Simulation summary

4H-silicon carbide (P6₃mc, hexagonal), point defect Cu_Si, on the hexagonal site of Si, net spin 2 μB at charge -1 and 1 μB at charge -2 by HSE (remark: such barriers missed their lab check, and real ones can be far lower) => Marcus activation energy for electron capture by the defect in charge state -1 0.91 eV, activation barrier for capture of a hole at charge -2, Marcus model 2.26 eV
(Ca, Ti)-codoped w-Al₀.₆₇Sc₀.₃₃N with Ca on 4.17% and Ti on 4.17% of cation sites, stress-free, one quasi-random Al28Sc16Ti2Ca2N48 cell by GGA-PBEsol (remark: the same calculation in r2SCAN+rVV10 missed its lab check) => electromechanical coupling factor kt² 26.2 %
clean (0001) face of Al₂O₃ in the alpha phase, F atom (in F4W; bonded to W, and to Al of the surface) of reacted WF6 (split into F4W (on Al and O) and 2 × F (on Al)), coverage 0.73 per nm² by r²SCAN ΔSCF on r²SCAN+rVV10 geometries (remark: not checked against measurements; other products may be lower) => F 1s XPS chemical shift referenced to the F atom bonded to W in the free WF₆ molecule -2.00 eV, initial-state component of the F 1s binding energy shift with respect to F bound to W in gaseous WF₆ -1.41 eV, final-state effect on the F 1s core-electron binding energy shift from F bonded to W in gaseous WF₆ -0.59 eV
silicon nitride (P6₃/m, hexagonal), β-Si3N4-type structure, in tension along [2-1-10], other stresses relaxed by GGA-PBEsol (remark: not checked against measurements; the crystal gives way abruptly) => engineering strain corresponding to the ideal tensile strength 20.3 %
wurtzite gallium(III) nitride, point defect Al_Ga, in its lowest form at each charge by HSE (remark: not checked against measurements) => defect relaxation volume for q = 0 -2.0 Å^3, rate of change of formation energy with (001) in-plane biaxial tensile strain at charge 0 35 meV/%, dE_f/dε (uniaxial stress ∥ [100], tensile ε > 0, q = 0) 12 meV/%
Y:HfO₂, monoclinic P21/c, with Y on 6.25% of cation sites, compensating V_O on 1.56% and uncompensated V_O on 1.56% of O sites, stress-free, one quasi-random Hf30Y2O62 cell by LDA (remark: not checked against measurements) => pseudocubic short-axis length 5.064 Å, intermediate edge length of the pseudocubic cell 5.154 Å, longest pseudocubic axis 5.224 Å
ZrO₂, tetragonal, S.G. P42/nmc, 6.25% of cation sites occupied by Ge, clamped to the polar phase's (111) plane at +2% biaxial strain, in its own lowest orientation, one quasi-random Zr30Ge2O64 cell by LDA (remark: the same calculation in r2SCAN+rVV10 missed its lab check; the polar phase is strongly distorted; the tetragonal cell is distorted, and is tetragonal only on average) => relative energy with respect to the ferroelectric Pca2_1 film -23.9 meV per formula unit
amorphous In-Ga-Zn oxide (In:Ga:Zn = 4:2:3), In atom (bonded to 5 O; 3.86 Å from the defect) at interstitial H (charge -1; as H on metal; nearest metals In at 1.8 Å, In at 2.2 Å, Zn at 2.4 Å, In at 2.5 Å and In at 3.1 Å) by LAK on r²SCAN geometries (remark: such values missed their lab check, which had only other elements; a learned potential made the glass; usually not the lowest form at this charge) => indium-115 quadrupolar coupling C_Q -126 MHz
SiH(NCO)⁻ + H dissociation channel of electron attachment to an isolated SiH₂(NCO) molecule by ωB97M-V//ωB97X-D3(BJ) (remark: not checked against measurements) => thermodynamic energy threshold E_thr at 0 K 1.31 eV
gas-phase formation of W(SiH₃)F₅ and SiH₃F from WF₆ and Si₂H₆ by silylation by ωB97M-V//ωB97X-D3(BJ) => Eckart κ(T) for the highest transition state at T = 100 °C 1, Eckart κ(T) for the highest transition state at T = 200 °C 1, Eckart κ(T) for the highest transition state at T = 300 °C 1, Eckart κ(T) for the highest transition state at T = 400 °C 1
polar orthorhombic (Pca21) ZrO2 with Al on 3.12% of the cation sites, Ga on 3.12% of the cation sites and compensating vacancies on 1.56% of the O sites, stress-free, one quasi-random Zr30AlGaO63 cell by r²SCAN+rVV10 => effective coordination of O atoms 3.3, average bond length of O 2.122 Å
H interstitial in 2:1:2 (In:Ga:Zn) amorphous In-Ga-Zn oxide, 161-atom sample no. 1, Fermi level at the conduction band minimum, against ½H2 by HSE06 (relaxed in HSE06) (remark: a learned potential made the glass; not checked against measurements) => formation energy of the most favorable site in the +1 charge state -1.03 eV, most-stable-site formation energy (charge -1, only hydridic H counted at -1) 1.05 eV
a-Si:H (10% H, H₁₂Si₁₀₈ cell), one NH3 molecule, at one cell's lowest site, centred 2.58 Å from the nearest atom of the undisturbed glass, closest contact H to H 1.88 Å by PBE0-D3(BJ) on r²SCAN+rVV10 geometries (remark: not checked against measurements; a learned potential made the glass; bonds of the glass change) => solution energy (relative to the free gas, negative if bound) -1.34 eV
the gas-phase ligand exchange Zn(CH3)2 + SiH2Cl2 → Zn(CH3)Cl + SiH2ClCH3 by ωB97M-V//ωB97X-D3(BJ) (remark: not checked against measurements) => enthalpy change from reactants to products at 298 K -69.8 kJ mol⁻¹, ΔG of reaction at 100 °C and 1 bar -69.1 kJ mol⁻¹, ΔG of reaction at 200 °C and 1 bar -69.2 kJ mol⁻¹, ΔG of reaction at 300 °C and 1 bar -69.3 kJ mol⁻¹, ΔG of reaction at 400 °C and 1 bar -69.4 kJ mol⁻¹
porous methylated silica glass (SiCOH) containing two CH3 groups per three Si (modeled by Si₂₇C₁₈O₄₅H₅₄), one H2O molecule, at one cell's lowest site, centred 2.37 Å from the nearest atom of the undisturbed glass, closest contact H to O 2.02 Å by PBE0-D3(BJ) on r²SCAN+rVV10 geometries (remark: not checked against measurements; the glass is a bond-switching model) => solution energy (relative to the free gas, negative if bound) -0.44 eV
Hf₀.₅Zr₀.₅O₂ (Pca2₁) doped with Ti at 18.8% of the cation sublattice, stress-free, one quasi-random Hf13Zr13Ti6O64 cell, single domain, axis 1 the long one and 3 along the polarization as counted from fluorite by LDA (remark: not checked against measurements) => d33,f piezo coefficient of a clamped thin film (c-axis direction) -5.17 pm/V